AFQMC on cohesion (against r2SCAN) run on K4ZnP2 (R-3m, rhombohedral) finished: AFQMC correction to the cohesive energy = -0.05 eV/atom
AFQMC on cohesion (against r2SCAN) run on ZnAlAsS (R3m, rhombohedral) finished: AFQMC correction to the cohesive energy = 0.04 eV/atom
AFQMC on cohesion (against r2SCAN) run on double perovskite Ba2MgMoO6 finished: AFQMC correction to the cohesive energy = -0.02 eV/atom
AFQMC on cohesion (against r2SCAN) run on chalcopyrite MgSnP2 finished: AFQMC correction to the cohesive energy = 0.08 eV/atom